Calculated properties

- Sr2BeSi2O7 (space group #15): r2SCAN strain ε at the optimal simple lattice match with Si(001) 9.5 %